Calculated properties

Formula, Space group, Case, Method, Remark, Result, experiment
IrPtSi2, P21/m, "(010) surface, 7.1 Å film", PBE, -, density of states within about 0.2 eV of the Fermi level 0.443 states/eV per atom, -
Sc2YN3(110) surface, I4/mmm, 9.3-Å-thick slab, PBEsol, -, work function 3.26 eV, -
CaAgAs, P31m, "neutral As vacancy (next to 6 Ag and 3 Ca), 27-atom cell, from the pure elements", r2SCAN, -, defect formation energy 2.55 eV, -
In4GaPAs4, Cm, -, PET-OMat-S (machine-learned potential), -, volume 27.9 Å³ per atom, -
sanmartinite (zinc tungsten oxide), -, "(001) face, 10.0-Å-thick slab", HSE06, -, electron affinity 4.20 eV, -
Ir2Pd3(001) surface, Immm, 13.6-Å-thick slab, PBEsol, -, surface energy 2.11 J/m², -
Ba2Sr2MoRuO8, Amm2, -, PBE, -, calculated band gap 0.18 eV, -
Sn2Si3Ge5, Cm, "In_Sn (site 2 of 2), 1 out of 6", MACE-MPA-0 (machine-learned potential), -, substitution energy 0.22 eV, -
Sc2CO, P-6m2, "neutral V_Sc (next to 2 C and 3 O), 32-atom supercell", PBE, -, mean outward shift of the defect site's first shell of neighbours 0.221 Å; largest shift of a host atom 0.245 Å, -
Pb4S3Se, R-3m, "neutral V_Se, 32-atom supercell", PBEsol, -, mean outward shift of the defect site's first shell of neighbours -0.085 Å; largest shift of a host atom 0.141 Å, -
Cd5SeTe4, Cm, -, PBE, -, mean electron mass 0.06 electron masses, -
GeSi2C2Sn, I-4m2, "neutral C vacancy, 30-atom cell", r2SCAN, -, mean outward shift of the defect site's first shell of neighbours -0.059 Å; largest shift of a host atom 0.310 Å, -
ZnCd3Te4, Pm-3m, -, PET-OMAD-S (machine-learned potential), doubtful: the cell and its end members may not have kept one structure, energy of mixing from CdTe and ZnTe in the Fm-3m structure 20.47 meV/atom, -
Zr3Ru3VSi2, P-62m, -, PET-MAD-S 1.6 (machine-learned potential), -, bulk modulus 175 GPa, -
Ti2GaAl(110) surface, Pmmm, 9.3-Å-thick slab, PBEsol, doubtful: it includes the strain energy of another functional's geometry, surface energy 1.84 J/m², -
W2MoGeSi5, Cm, "neutral Ge_Si (next to 3 Mo, 5 Si and 2 W), 27-atom supercell", PBE, -, density of states within about 0.4 eV of the Fermi level 0.162 states/eV per atom, -
3R-tungsten(IV) sulfide, R3m, -, r2SCAN+rVV10, -, calculated widest gap near the Fermi level 0.998 eV; calculated gap between filled and empty levels 0.998 eV, optical gap 2.07 eV (3R)
GaP (gallium monophosphide), -, "(11-20) slab, ~8 Å thick", PBE+D3, -, ionization potential 5.51 eV, -
InGa5Al2P6Sb2, Pm, -, AM05, -, energy of mixing from In3AlP3Sb and Ga3AlP3Sb in the R3m structure 25.15 meV/atom, -
InAl2P3(010) surface, Imm2, 5.9-Å-thick slab, PBEsol, -, ionization potential 5.56 eV, -
L12 Fe3Ga, Pm-3m, -, r2SCAN, -, net moment 1.82 μB per atom, -
tetragonal tungstia(100) surface, P4/ncc, 10.5-Å-thick slab, LDA, -, electron affinity 7.31 eV, WO3 (P21/c): electron affinity 6.4 eV
Bi4Sb2Te9, -, nanosheet, PBEsol+D3(BJ), -, electron affinity 4.55 eV, -
Lu4S5O, C2, -, MACE-MPA-0+D3(BJ) (machine-learned potential), -, energy of formation -2.39 eV per atom, -
KFe2S3(110) surface, Cmcm, 13.3-Å-thick slab, PBEsol, doubtful, surface energy 0.17 J/m², -
TiAl (titanium monoaluminide), P-6m2, -, PBE, doubtful: it includes the strain energy of another functional's geometry, energy of formation -0.25 eV per atom, "TiAl (P4/mmm): formation enthalpy -73 kJ/mol, or -0.3783 eV/atom (from fcc Al and alpha-Ti)"
D019 WIr3, P6_3/mmc, "Re_W, 1 out of 6", SevenNet-0 (machine-learned potential), -, substitution energy 0.80 eV, -
MgCdZnO3(11-20) surface, P3m1, 10.1-Å-thick slab, vdW-DF-C09, doubtful: it includes the strain energy of another functional's geometry, surface energy 1.24 J/m², -
TaMoN2, -, "(10-10) film, about 7 Å thick, with P for the outermost N", PBEsol, -, mean distance to the nearest neighbour 2.184 Å; height between the outermost atoms 7.860 Å; distance from a replaced site to the nearest atom of the rest of the film 2.515 Å, -
MgZnSe2(11-20) surface, P3m1, 8.3-Å-thick slab, PBEsol, doubtful: it includes the strain energy of another functional's geometry, surface energy 0.39 J/m², -
MnAlGe (manganese aluminum germanide), -, "(100) slab, approximately 10 Å thick, with Cr on the outermost Mn sites", r2SCAN, -, calculated band gap 0.00 eV, -
GeBiSbTe4, R3m, "neutral V_Bi, 28 atoms per supercell, pure elements as reference", PET-MAD-S 1.6 (machine-learned potential), doubtful: it includes the strain energy of another functional's geometry, defect formation energy 1.66 eV, -